Be<sub>2</sub>CdSe<sub>3</sub> (space group Cc, No. 9)
functional: PBEsol
volume: 20 Å³ per atom

NiPt<sub>7</sub>Sn (space group Imm2, No. 44)
functional: MACE-MPA-0 (machine-learned potential)
formation energy: -0.2 eV per atom

Ba<sub>4</sub>NiAsO<sub>8</sub> (space group Cmmm, No. 65)
functional: PBEsol
computed band gap: 0.0 eV

Sr<sub>2</sub>Ca<sub>2</sub>MgCdP<sub>4</sub> (space group Cm, No. 8)
functional: Hartree-Fock
computed smallest direct gap: 7.498 eV

H<sub>2</sub>MnO<sub>2</sub> (space group C2/m, No. 12)
functional: rev-vdW-DF2
lattice constant a: 5.722 Å
lattice constant b: 3.317 Å
lattice constant c: 4.626 Å
density: 3.365 g/cm³
mean distance to the nearest neighbour: 1.222 Å
β of the conventional cell: 90.22 °
expt.: H2MnO2 (pyrochroite, P-3m1): density = 3.258 g/cm³ (291 K, specific gravity)

TaMo<sub>15</sub> (space group Pm-3m, No. 221), under biaxial strain of +1% in the (001) plane
functional: r2SCAN+SOC
density of states within about 0.4 eV of the Fermi level: 0.566 states/eV per atom

WIrCu<sub>4</sub> (space group F-43m, No. 216)
functional: WC
density of states within about 0.2 eV of the Fermi level: 0.603 states/eV per atom

TiW<sub>6</sub>Al (space group P4/mmm, No. 123)
functional: PBEsol+DMFT
computed band gap: 0.0 eV

Y<sub>2</sub>ZnSb<sub>4</sub> (space group P-4m2, No. 115)
functional: PBEsol
volume: 25 Å³ per atom

MgPdRuGe<sub>2</sub> (space group I-4m2, No. 119)
functional: PBEsol
volume: 17 Å³ per atom

LaMn7O12 (space group Im-3), at 2 GPa
functional: PBEsol+DMFT
largest lasting moment of a d shell in the paramagnet: 3.957 μB
largest instantaneous moment of a d shell: 4.035 μB

CaGaAsO (space group P6<sub>3</sub>mc, No. 186)
functional: HISS
electron effective mass: 0.27 electron masses

BaSrNi<sub>2</sub>Sn<sub>2</sub> (space group Cm, No. 8)
functional: r2SCAN
density of states within about 0.2 eV of the Fermi level: 0.560 states/eV per atom

Ba<sub>3</sub>Mn<sub>2</sub>S<sub>6</sub> (space group I4/mmm, No. 139), collinear AFM, moments changing sign from one (110) plane to the next
functional: HSE06
largest spin moment on one atom: 3.805 μB

TaPd (space group P4/nmm), +1% uniaxial strain along [100]
functional: r2SCAN
computed band gap: 0.0 eV

C28H18N6 (space group P-1)
functional: HSE06+D3
computed smallest direct gap: 0.627 eV